DFT results

* C at the Σ3 (110) twist grain boundary in bcc W, most stable interstitial site, one solute atom per 0.85 nm²: r2SCAN (remark: this method missed its lab check) segregation energy from an interstitial site in bulk W (negative if bound) -1.61 eV